Calculated properties

Task: estimate the a calculation of effective masses (r2SCAN on HSE06's structure, without spin-orbit coupling) result for As4 Cd1 Si2 Zn1 in P2221.
Answer: hole effective mass in the lightest direction 0.22 m_e, largest principal effective mass of holes 0.48 m_e, energy separation to the next band at the valence band maximum 0.23 eV, minimum interband spacing to the next-higher band over near-edge electron states 0.10 eV, smallest energy separation to the next band among states near the valence band maximum 0.16 eV and absolute CBM offset between spin channels 0.00 eV

Q: What does r2SCAN+D4 give for ε-MoO3?
A: The hole effective mass in the lightest direction is 0.92 m_e, the energy separation to the next band at the valence band maximum is 0.00 eV and the average in-plane hole effective mass is 1.21 m_e.

Task: estimate the a calculation of effective masses (r2SCAN on HSE06's structure, without spin-orbit coupling) result for Ba2HgWO6 in I4/m.
Answer: hole effective mass in the lightest direction 0.62 m_e, largest principal effective mass of holes 3.33 m_e, energy separation to the next band at the valence band maximum 0.08 eV, minimum interband spacing to the next-higher band over near-edge electron states 0.93 eV and smallest energy separation to the next band among states near the valence band maximum 0.02 eV

Q: What does r2SCAN+rVV10 give for Ag2 Cd5 In4 Se12 in P21?
A: The hole effective mass in the lightest direction is 1.37 m_e, the largest principal effective mass of holes is 2.22 m_e, the valence-band DOS effective mass is 1.77 m_e, the energy separation to the next band at the valence band maximum is 0.03 eV, the smallest energy separation to the next band among states near the valence band maximum is 0.01 eV and the splitting between the spin-up and spin-down valence band maxima is 0.00 eV.